Task: estimate the r2SCAN with HSE06 band edges result for a P dopant on an O site (PO) in cubic yttria (Ia-3, No. 206) (in the growth that favours it most, with chemical potentials relative to the elements of -0.07 eV for P and -4.01 eV for O) (remark: an unsure finite-size correction; not checked against measurements).
Answer: formation energy at the VBM for charge state +7 -11.41 eV and formation energy at the VBM for charge state +6 -9.85 eV

Q: What does HSE06 ΔSCF on r2SCAN geometries give for the complex formed by an Al dopant on a Zn site and an Ag dopant on a Zn site (AlZn–AgZn) in zinc-blende ZnS (charge 0, atom: Al with 4 S at 2.23 to 2.28 Å, part of the defect) (remark: such values missed their lab check, which had only other elements)?
A: The Al 2p XPS chemical shift vs. Al on the Zn site (q = +1) is -0.49 eV.

Task: estimate the result of a mean-field microkinetic model on RPBE//rev-vdW-DF2 (worse than guessing on published processes) for thermal ALD of HfN on Hf/N-terminated HfN(100) from HfCpCl3, then (CH3)3CNH2 (doses: 10 Pa for 2 s then 100 Pa for 10 s, with 5 s purges) (remark: this model missed its lab check; the model lacks some of a nitride's states, so a lack of growth may be false; growth from the precursor alone may be false; the model has no sink for the precursor's carbon, so any that stays limits growth; no growth of HfN, with solid HfC favoured; that may be false, as this functional puts deposition too far uphill).
Answer: net number of Hf atoms deposited per unit area per cycle at 200 °C 0.00 atoms/nm², net number of N atoms deposited per unit area per cycle at 200 °C 0.00 atoms/nm², net number of Hf atoms deposited per unit area per cycle at 300 °C 0.00 atoms/nm², net number of N atoms deposited per unit area per cycle at 300 °C 0.00 atoms/nm², net number of Hf atoms deposited per unit area per cycle at 400 °C 0.00 atoms/nm² and net number of N atoms deposited per unit area per cycle at 400 °C 0.00 atoms/nm²

Task: estimate the r2SCAN + one-dimensional multiphonon theory with HSE06 coupling result for the complex formed by a P dopant on a Si site and a B dopant on a Si site (PSi–BSi) in alpha-quartz silicon dioxide (net spin 1 μB at charge -1 and 0 μB at charge -2, in a metastable form at charge -1) (remark: one charge is never the lowest (negative U); the pair isn't bound at some charges; one vibration describes it poorly; other routes probably dominate; such values missed their lab check badly, and real capture can be far faster).
Answer: hole capture cross section by direct multiphonon emission at 300 K for the defect in charge state -2 2.6e-22 cm²

Task: estimate the LAK on r2SCAN geometries result for a Zn atom (bonded to 4 O and 1 H; to 4 O without the defect; 1.82 Å from the defect) at an O vacancy holding one H (charge -1; as H on metal; the missing O was bonded to 4 Zn; nearest metals Zn at 1.8 Å, Zn at 1.8 Å, Zn at 2.0 Å, Zn at 2.2 Å and Ga at 3.1 Å) in amorphous ternary oxide containing gallium and zinc in a mole ratio of 1 to 2 (remark: such values missed their lab check; a learned potential made the glass; it may ionize in a larger cell; metals trap two of the electrons, and in HSE06 such forms are almost never as stable as charge +1).
Answer: ⁶⁷Zn C_Q -13.2 MHz

Q: What does G0W0@ωB97X-D3(BJ)//ωB97X-D3(BJ) give for gaseous InCpMe2 (name: (cyclopentadienyl)dimethylindium) (remark: not checked against measurements)?
A: The IE of occupied level 2, numbered from the top with degenerate levels merged is 9.6 eV, the IE of occupied level 3, numbered from the top with degenerate levels merged is 11.2 eV, the IE of occupied level 4, numbered from the top with degenerate levels merged is 12.7 eV, the IE of occupied level 5, numbered from the top with degenerate levels merged is 13.2 eV, the IE of occupied level 6, numbered from the top with degenerate levels merged is 13.8 eV and the IE of occupied level 7, numbered from the top with degenerate levels merged is 14.0 eV.

Task: estimate the DD-r2SCAN result for Tc on Ti's site in rutile TiO2 (P42/mnm) (net spin 3 μB at charge -2 and 4 μB at charge -3) (remark: depends on the cell's size; from an extrapolated curve; such values missed their lab check).
Answer: structural relaxation energy of the q = -2 state from the atomic positions of the q = -3 state 0.73 eV and mean number of phonons emitted (Huang–Rhys factor) on relaxing in charge state -2 from the charge -3 geometry 15

Task: estimate the r2SCAN+rVV10 result for an F atom (in CF2; bonded to C; one of 2 alike) of reacted CF2 (turned into C2H3F2 (with CH3 from the slab, on Si)) on Si(111) surface with each topmost Si atom capped by one CH3 (coverage 0.87 per nm²) (remark: other products may be lower).
Answer: fluorine–carbon bond length 1.39 angstrom and z coordinate relative to the highest non-hydrogen atom of the slab without adsorbate 0.4 angstrom

Q: What does HSE06 on r2SCAN geometries give for an O atom (bonded to 2 In and 1 Zn; to 3 In and 1 Zn without the defect; 2.42 Å from the defect) at an O vacancy (charge +2; the missing O was bonded to 3 In and 1 Zn; nearest metals In at 2.0 Å, Zn at 2.2 Å, In at 2.4 Å, In at 2.5 Å and In at 3.5 Å) in amorphous ternary oxide containing indium and zinc in a mole ratio of 1 to 1 (remark: such values missed their lab check; a learned potential made the glass)?
A: The ¹⁷O quadrupolar coupling constant C_Q is 4.63 MHz.

Q: What does RPBE give for a Sn monomer on Ru(10-10) (remark: the same calculation in r2SCAN+rVV10 missed its lab check on metal adatoms; the program warned about an electronic state; the slab's magnetism may be an artefact)?
A: The adatom adsorption energy, E_ads = E(slab+atom) − E(slab) − E(atom) is -4.462 eV.

Task: estimate the rev-vdW-DF2 result for the elementary step H2O* + Cl* ⟶ HCl* + OH* on Cl-precovered Rh(211) at 5.6 Cl per nm² (1.07 nm² cell).
Answer: O-H bond length in the transition state (breaking bond) 2.39 angstrom, d(H–Cl) at the transition state for the incipient bond 1.32 angstrom, modulus of the imaginary harmonic frequency of the transition structure on a rigid slab 274 cm-1, q_ads(TS), net Bader charge -0.31 e and ZPE correction to Ea,fwd -0.10 eV

Q: What does r2SCAN+rVV10 give for BCl3 on the unhydroxylated, clean rutile GeO2(110) slab (coverage 0.93 per nm², intact) (remark: at best metastable, as a reacted form is lower in r2SCAN+rVV10)?
A: The closest nonbonded contact between adsorbate Cl and surface Ge is 2.93 angstrom and the largest change in boron-chlorine bond length on adsorption is -0.025 angstrom.

Q: What does r2SCAN+rVV10//rev-vdW-DF2 give for SiF4* → SiF3* + F* on Cl-precovered, Si-terminated TaSi2(10-12) (3.9 Cl/nm²) (1.53 nm² cell) (remark: the same calculation in rev-vdW-DF2 missed its lab check on clean surfaces' barriers)?
A: The forward barrier Ea,fwd, referenced to the adsorbed reactant is 0.53 eV, the transition-state energy relative to the separately adsorbed products is 1.01 eV, the transition-state level on the energy profile, with the gas-phase reactant as zero is 0.21 eV and the ΔEa,app (covered − clean), with gas-phase reference states is -0.19 eV.

Q: What does LC-ωPBE-D3(BJ)/SMD//B3LYP-D4 with no outer waters give for the aqueous equilibrium [Mn(H2O)6]³⁺ + C3H2O4²⁻ ⇌ [Mn(C3H2O4)(H2O)4]⁺ + 2 H2O (ligand, in any protonation state: malonate) (remark: the same calculation in ωB97M-V/SMD missed its lab check; the method's mean absolute error on like measurements is 10.4 log units)?
A: The log K for binding at 25 °C is 34.1.

Task: estimate the DFT-r2SCAN result for a Ga atom (bonded to 4 O; 3.25 Å from the defect) at interstitial H (charge -1; as H on metal; nearest metals Ga at 1.6 Å, In at 2.0 Å, Ga at 2.7 Å, In at 2.7 Å and Ga at 3.3 Å) in amorphous ternary oxide containing indium and gallium in a mole ratio of 1 to 1 (remark: not checked against measurements; a learned potential made the glass; usually not the lowest form at this charge; without the cell's charged background, about 0.2 eV higher per unit of positive charge; with the core hole its sign may differ).
Answer: Ga 1s binding energy shift without final-state effects, relative to the Ga average in the defect-free film -0.35 eV and ΔEB(Ga 1s, initial state) with respect to the same site in the defect-free cell -0.06 eV

Q: What does DFT-PBEsol give for monoclinic (P21/c) HfO2 with Sc on 6.25% of the cation sites and compensating vacancies on 1.56% of the O sites (clamped to the polar phase's (001) plane at +3% biaxial strain, in its own lowest orientation, one quasi-random Hf30Sc2O63 cell) (remark: not checked against measurements)?
A: The relative energy with respect to the ferroelectric Pca2_1 film is -124.7 meV per formula unit.